Calculated properties

According to r2SCAN+rVV10, Cs3H(SH)2 (space group C2, no. 5) has a net moment of 0.00 μB/atom.
According to PET-OMAD, quasi-harmonic to first order (on a structure that the potential relaxed and DFT didn't), ZrOsSb (space group F-43m, no. 216) has a mean linear thermal expansion at 300 K by a learned potential of 9.0 10⁻⁶/K, a mean linear thermal expansion from 300 to 1000 K by a learned potential of 9.3 10⁻⁶/K, a mean Grüneisen parameter at 300 K by a learned potential of 2.00, a thermal expansion along a at 300 K by a learned potential of 9.0 10⁻⁶/K, a thermal expansion along b at 300 K by a learned potential of 9.0 10⁻⁶/K and a thermal expansion along c at 300 K by a learned potential of 9.0 10⁻⁶/K.
At the HSE06 level, Li2MgSi (space group F-43m, no. 216) shows a computed band gap of 0.45 eV.
According to r2SCAN+D4, LaCuOI2 (space group P4/nmm, no. 129) has an energy of formation of -1.93 eV/atom.
According to linear response in PBEsol, In5Sb (space group C2/m) has an electron-phonon coupling λ of 0.92.
At the r²SCAN level, La3TlH (space group Pm-3m, no. 221) shows an energy of formation of -0.41 eV/atom.
At the HSE06 level, Bi(C2O4)F (space group C2/m, no. 12) shows a computed least direct gap of 4.65 eV.
According to r²SCAN, CaTiO3 (space group P4/mbm) has an energy of formation of -3.42 eV/atom. Experiment gives CaTiO3 (monoclinic) a formation enthalpy of -1662 kJ/mol.
At the r2SCAN+rVV10 level, BaPdTi2O6 (space group Cmmm, no. 65) shows a volume of 16.3 Å³/atom.
According to linear response in PBEsol, YIrP (space group P6_3/mmc, no. 194) has an electron-phonon coupling λ of 0.91.
According to HSE06, BaHAsO3 (space group P21/m) has a computed band gap of 5.07 eV.
According to Boltzmann equation in PET-MAD, on a structure that the potential relaxed and DFT didn't, Ga2SiAs2 (space group Imm2, no. 44) (temperature: 300, grain: 50) has a mean lattice thermal conductivity at 300 K by the Boltzmann equation in a learned potential of 25.40 W/(m K), a lattice thermal conductivity in its best direction at 300 K by the Boltzmann equation in a learned potential of 29.93 W/(m K), a lattice thermal conductivity in its worst direction at 300 K by the Boltzmann equation in a learned potential of 22.43 W/(m K), a ratio of the best direction's lattice thermal conductivity to the worst's at 300 K by the Boltzmann equation in a learned potential of 1.33, a mean lattice thermal conductivity with one isotope of each element at 300 K by the Boltzmann equation in a learned potential of 25.88 W/(m K) and a mean width of the phonons, as a share of their frequency, at 300 K by the Boltzmann equation in a learned potential of 0.5 %.
According to DD-r2SCANH with spin-orbit coupling, LiNbWO6 (space group R3, no. 146) has an excess of the least direct gap over the band gap by DD-r2SCANH of 0.03 eV.
At the r2SCAN+rVV10 level, KAl2As2 (space group R-3m, no. 166) shows a volume of 25.5 Å³/atom.
According to optB86b-vdW, AuSiAs (space group Cc, no. 9) has a volume of 20.6 Å³/atom.
At the strained cells' stresses (r2SCAN+rVV10) level, TlScS2 (space group R-3m, no. 166) (temperature: 600, bands: hse06, carriers: electrons, doping: 19) shows a longitudinal modulus, as AMSET was given it of 105 GPa.
At the r²SCAN level, CaRhPdGe2 (space group I-4m2, no. 119) shows a volume of 18.2 Å³/atom.
At the r²SCAN level, NaNb2Te4 (space group P3m1, no. 156) shows a least plasma energy over polarisations of 0.78 eV, a share of sunlight that a flat surface absorbs of 65 %, a plasmonic quality −ε1/ε2 at 633 nm of 0.00, a reflectance at 633 nm of 38 % and a transmittance of daylight through a film 10 nm thick of 35 %.
At the r2SCAN+rVV10 with independent particles and HSE06's gap level, RbTaB6O12 (space group R-3c, no. 167) (gap: HSE06, wavelength: 173, thickness: 500) shows a spread of the onset of absorption between polarisations of 0.05 eV, an absorption coefficient at 173 nm of 71.16 per μm, an electronic permittivity by independent particles of 2.83 and a Abbe number of 51.1.
At the phonons alone in r2SCAN, at 300 K level, Y3AlO (space group Pm-3m, no. 221) shows a mean free path of electrons at 300 K in r2SCAN of 5.0 nm.
According to HSE06, B3 BeSe has a computed band gap of 3.49 eV. Experiment gives BeSe (F-43m) a band gap of 4.2 eV.
At the r2SCAN+rVV10 level, BaZrN2 (space group P4/nmm, no. 129) shows a net moment of 0.00 μB/atom.
At the r2SCAN+rVV10 level, ReSnAs (space group C2/m) shows a volume of 18.0 Å³/atom.
According to HSE06, InTiNbN4 (space group Cmc2_1, no. 36) has a computed least direct gap of 1.57 eV.